formula; space group; functional; sizes of spin moments (with spin-orbit coupling, Mn) [μB]; net spin moment (with spin-orbit coupling) [μB per formula unit]
NpMnRbO6; P312, #149; r2SCAN+U; 2.57; 3.00